At the one-shot HSE06 on r2SCAN+rVV10 orbitals and geometries level, a freestanding (-101)-oriented monoclinic Hf0.5Zr0.5O2 (P21/c) thin film with a thickness of 7 cation layers (Hf/Zr/Hf/Zr plane sequence, bare faces) (remark: not checked against measurements; the k-mesh can miss a band edge) shows a mean electron affinity χ of the two faces, referenced to the bulk conduction band minimum of 1.99 eV. According to HSE06 on r2SCAN+rVV10 geometries, an unsupported 3-cation-layer ZrO2 (100) slab cleaved from the antipolar Pbca phase (orientation given in the axes of a 10.1 × 5.3 × 5.1 Å cell, both faces clean) (remark: not checked against measurements; it may have no barrier to the lower form; only metastable; the k-mesh can miss a band edge) has a χ (from bulk CBM, face with higher E_vac) of 3.22 eV and an electron affinity from the bulk CBM at the surface with the lower vacuum level of 2.85 eV. According to one-shot HSE06 on r2SCAN+rVV10 orbitals and geometries, a free-standing (101) film of 4 cation layers cut from anatase (I41/amd) TiO2 (at +2% biaxial strain, bare) (remark: not checked against measurements; one-shot gaps come out too wide in this compound; the k-mesh can miss a band edge) has a mean electron affinity χ of the two faces, referenced to the bulk conduction band minimum of 4.42 eV. At the one-shot HSE06 on r2SCAN+rVV10 orbitals and geometries level, a slab model of the tetragonal HfO2 (100) surface (P42/nmc, free-standing, 8 cation layers) (indexing cell 3.6 Å × 3.6 Å × 5.2 Å, H2O uptake of 3 per 37 Å² per side) (remark: not checked against measurements; it may have no barrier to the lower form; some molecules are loosely bound and turn easily; sensitive to the arrangement of H; only metastable; the k-mesh can miss a band edge) shows a mean electron affinity χ of the two faces, referenced to the bulk conduction band minimum of 0.93 eV.